Computed values

Task: estimate the EAM (force field) result for Mo1 Ta3 (P4/mmm, #123) ((001) biaxial strain, ε = -0.75%).
Answer: strain energy per atom 1.474 meV/atom and direction-averaged in-plane stress σ_ip (positive for tension) -1.819 GPa

Q: What does PBE give for Ir1 Zn1 (P63/mmc, #194) (remark: doubtful)?
A: The DOS within ~0.2 eV of E_F is 0.653 states/eV per atom and the mean Fermi velocity ⟨v_F⟩ is 5.821 10⁵ m/s.

Q: What does PBE give for Cd1 Cu2 S4 Ti1 (I-42m, #121)?
A: The softest optical mode frequency at q = 0 (negative if unstable) is 60.18 1/cm.

Task: estimate the PBEsol result for TiNbAlC (P-3m1).
Answer: average volume per atom 14.0 Å^3/atom

Q: What does PBEsol give for Pb4 Se5 Sn1 (I4/mmm, #139) (under biaxial strain of +1.6% in the (001) plane, other dimensions fixed)?
A: The strain energy per atom is 6.140 meV/atom and the direction-averaged in-plane stress σ_ip (positive for tension) is 2.128 GPa.

Task: estimate the optB88-vdW result for Cu4 Fe1 (R-3m, #166).
Answer: net magnetic moment μ 0.51 Bohr magnetons per atom
In the lab, Fe0.2Cu0.8 (alloy, fcc, Fm-3m) shows a saturation moment per atom of 0.61 μB (nanostructure, per Fe atom, extrapolated to 0 K, nanocrystalline metastable alloy, magnetization).

Q: What does LDA (VWN) give for Si2 Ta1 Ti1 (Cmmm, #65)?
A: The DOS within ~0.2 eV of E_F is 0.531 states/eV per atom and the mean Fermi velocity ⟨v_F⟩ is 4.381 10⁵ m/s.

Q: What does rev-vdW-DF2 give for Ge1 O2 Pb1 (P4/nmm, #129)?
A: The m_e* is 0.37 m0.

Q: What does PET-OMat-S (machine-learned potential) give for Co1 Mn1 O6 Sr2 (P4/mmm, #123)?
A: The elastic constant C44 is 87.41 GPa.

Task: estimate the PET-OMat-S (machine-learned potential) result for ordered Sn0.4Ge0.6 (R-3m, #166) ((0001) biaxial strain, ε = +1.6%).
Answer: average volume per atom 29.6 Å^3/atom

Q: What does Stillinger-Weber (force field) give for ordered Cd0.8Zn0.2S (Imm2, #44) (remark: without LO-TO splitting)?
A: The highest-frequency Γ mode without LO–TO splitting is 432 1/cm.

Task: estimate the PET-MAD-S 1.6 (machine-learned potential) result for Pb3 Si1 (P3m1, #156).
Answer: bulk modulus K 38 GPa

Q: What does PBE give for pyrochlore neodymium iridate ((001) biaxial strain, ε = +1.5%)?
A: The net magnetic moment μ is 0.55 Bohr magnetons per atom.

Q: What does r2SCAN give for Al8 As3 P2 Sb3 (P3m1, #156)?
A: The lattice constant a is 4.098 Å, the cell length c is 27.07 Å, the ρ is 3.660 g/cc and the mean nearest-neighbor separation is 2.480 Å.

Q: What does PBEsol give for Al2 Hf1 O6 Sr1 (R32, #155) (at 8 gigapascals)?
A: The m_e* is 0.71 m0.

Q: What does HSE06 give for a 2D sheet of gallium(II) sulfide?
A: The calculated bandgap energy is 3.29 eV.